Simulation summary

SnTiS₂Se₂ (C2/m) / PBEsol / density of states within about 0.2 eV of the Fermi level: 0.299 states/eV per atom
Ni2InSb (P21) / LDA (VWN) / density of states within about 0.2 eV of the Fermi level: 0.496 states/eV per atom
Ru₃Si (Fm3̄m) / PBEsol / density of states within about 0.2 eV of the Fermi level: 1.337 states/eV per atom / mean Fermi velocity: 2.366 10⁵ m/s / largest spin moment on one atom: 0.951 μB / Drude plasma energy (mean over directions): 4.577 eV / resistivity times mean free path, ρλ (mean over directions): 7.254 10⁻¹⁶ Ω m²
V4CN3 (P3m1), -1.5% uniaxial strain along [11-20] / PBE / density of states within about 0.2 eV of the Fermi level: 0.732 states/eV per atom / energy relative to the unstrained cell: 0.869 meV/atom / uniaxial stress, positive in tension: -1.793 GPa
GeMo₂SnTe₆ (R3), -0.5% isotropic strain within the (0001) plane / rev-vdW-DF2 / density of states within about 0.2 eV of the Fermi level: 0.474 states/eV per atom / spin polarisation near the Fermi level: 72.98 % / largest spin moment on one atom: 1.872 μB / energy relative to the unstrained cell: 0.393 meV/atom / mean in-plane stress, positive in tension: -0.362 GPa
NiCoRuSi₆ (P3m1), +3% isotropic strain within the (0001) plane / PBEsol / density of states within about 0.2 eV of the Fermi level: 0.387 states/eV per atom / mean in-plane stress, positive in tension: 7.539 GPa
2H-Ag, +1.5% equibiaxial strain in (112̄0), other strain components zero / SCC-DFTB (tight binding) / density of states within about 0.2 eV of the Fermi level: 0.359 states/eV per atom / mean Fermi velocity: 11.11 10⁵ m/s / energy relative to the unstrained cell: 6.087 meV/atom / mean in-plane stress, positive in tension: 3.194 GPa
HfZrCN (Cm) / PBEsol / density of states within about 0.2 eV of the Fermi level: 0.231 states/eV per atom
TaTiO₄ (P4̄m2) / rSCAN / density of states within about 0.2 eV of the Fermi level: 0.452 states/eV per atom / spin polarisation near the Fermi level: 80.63 % / largest spin moment on one atom: 0.756 μB
ReMoS₄ (R3m), at a pressure of 6 GPa / revTPSS / density of states within about 0.2 eV of the Fermi level: 0.635 states/eV per atom
SnNbPb₂O₆ (P4/mmm) / optB86b-vdW / density of states within about 0.2 eV of the Fermi level: 0.334 states/eV per atom
Ru₄Mn (R3̄m) / revTPSS / density of states within about 0.2 eV of the Fermi level: 1.184 states/eV per atom
NbSiC₂ (P3m1) / PBEsol / density of states within about 0.2 eV of the Fermi level: 0.388 states/eV per atom
AuSn2 (I4/mmm) / TPSS / density of states within about 0.2 eV of the Fermi level: 0.348 states/eV per atom / mean Fermi velocity: 9.730 10⁵ m/s
In₂Tl (P6/mmm), constrained to the TlBi₂ lattice / r²SCAN (remark: doubtful) / density of states within about 0.2 eV of the Fermi level: 0.523 states/eV per atom / mean Fermi velocity: 8.813 10⁵ m/s
hexagonal close-packed Zn, at a pressure of 15 GPa / r²SCAN / density of states within about 0.2 eV of the Fermi level: 0.164 states/eV per atom / mean Fermi velocity: 12.82 10⁵ m/s